Calculated properties

When AlScGaInO6 in R3, no. 146 is calculated with MACE-MPA-0 (machine-learned potential), the shear modulus (Hill average) is 81.44 GPa, the Young's modulus (Hill average) is 210.1 GPa, the elastic constant C11 is 322.4 GPa, the elastic constant C12 is 150.1 GPa, the elastic constant C13 is 91.24 GPa and the elastic constant C33 is 231.6 GPa.

We ran GGA-PBE on ordered Ta0.5Nb0.5As0.5P0.5 in Pc, no. 7 and found that its shear modulus (Hill average) is 106.6 GPa, its Young's modulus (Hill average) is 267.8 GPa, its Poisson's ratio (Hill average) is 0.255, its longitudinal speed of sound in a polycrystal is 5.880 km/s, its transverse speed of sound in a polycrystal is 3.370 km/s and its elastic Debye temperature is 435.3 K.

When ordered Ga0.2Al0.8P0.4Sb0.6 in R3m, no. 160 is calculated with SevenNet-l3i5 (machine-learned potential), the shear modulus (Hill average) is 25.17 GPa, the Young's modulus (Hill average) is 65.54 GPa, the elastic constant C11 is 89.87 GPa, the elastic constant C12 is 36.16 GPa, the elastic constant C13 is 35.89 GPa and the elastic constant C33 is 101.2 GPa.

When MgTa2O6 (magnesium ditantalate) in Amm2, no. 38 is calculated with r²SCAN, the shear modulus (Hill average) is 18.16 GPa, the Young's modulus (Hill average) is 49.69 GPa, the highest zone-centre vibration of the computed cell is 974.8 cm⁻¹, the Poisson's ratio (Hill average) is 0.368, the longitudinal speed of sound in a polycrystal is 4.079 km/s and the transverse speed of sound in a polycrystal is 1.864 km/s.

We ran GGA-PBE on GaInS3 in R32, no. 155 and found that its shear modulus (Hill average) is 23.90 GPa, its Young's modulus (Hill average) is 64.94 GPa, its elastic constant C11 is 122.5 GPa, its elastic constant C12 is 71.51 GPa and its elastic constant C13 is 45.64 GPa.

We ran GGA-PBE on LiAgSe in F-43m, no. 216 and found that its shear modulus (Hill average) is 16.67 GPa, its Young's modulus (Hill average) is 44.64 GPa, its elastic constant C11 is 64.25 GPa, its elastic constant C12 is 37.10 GPa and its elastic constant C44 is 19.13 GPa.

When AlGaO3 in R3c is calculated with r²SCAN, the shear modulus (Hill average) is 132.5 GPa, the Young's modulus (Hill average) is 336.6 GPa, the elastic constant C11 is 456.6 GPa, the elastic constant C12 is 177.1 GPa, the elastic constant C13 is 127.1 GPa and the elastic constant C33 is 427.3 GPa.

We ran PET-OMat-S (machine-learned potential) on Zr2HfScN in Cmc21, no. 36 and found that its shear modulus (Hill average) is 57.30 GPa, its Young's modulus (Hill average) is 145.1 GPa, its highest zone-centre vibration of the computed cell is 557.2 cm⁻¹, its energy of mixing from ScZr3N and ScHf3N in the Cmcm structure is -5.981 meV/atom, its Poisson's ratio (Hill average) is 0.266 and its longitudinal speed of sound in a polycrystal is 4.954 km/s.